DFT (r2SCAN) gives tetragonal Be$_6$SiC$_4$ [P$\bar{4}$m2, tetragonal] a compression modulus of 211 GPa. r2SCAN+rVV10 gives NaCl-type ScP a compression modulus of 105 GPa. DFT (r2SCAN) predicts that NaLiTi2H2F12 [P1] has a compression modulus of 15 GPa. DFT (r2SCAN) gives hexagonal Ni$_{12}$Ga$_7$GeAs$_4$ [P$\bar{6}$m2, hexagonal] a compression modulus of 148 GPa. DFT (r2SCAN) predicts that tetragonal K$_2$Cu$_4$Co$_2$S$_5$ [I4/mmm, tetragonal] has a compression modulus of 52 GPa. DFT (r2SCAN) predicts that rhombohedral PaSc$_3$Ir$_3$PtSb$_3$Te [R3m, rhombohedral] has a compression modulus of 127 GPa. DFT (r2SCAN) predicts that tetragonal Mn$_2$Pd$_3$ [I4/mmm, tetragonal] has a compression modulus of 147 GPa. r2SCAN+U predicts that Cu2ZnMnIn2O6 [Pm] has a compression modulus of 136 GPa. r2SCAN+rVV10 gives cubic Pb$_4$OS$_3$ [Pm$\bar{3}$m, cubic] a compression modulus of 64 GPa. DFT (r2SCAN) predicts that trigonal ordered FeGe$_{0.2}$Si$_{0.8}$ [P$\bar{3}$m1, trigonal] has a compression modulus of 195 GPa. DFT-PBEsol gives tetragonal Ni$_2$Pd$_3$ [P4/nmm, tetragonal] a compression modulus of 209 GPa. r2SCAN+rVV10 predicts that tetragonal ordered GaSb$_{0.5}$As$_{0.5}$ [I$\bar{4}$2d, tetragonal] has a compression modulus of 64 GPa.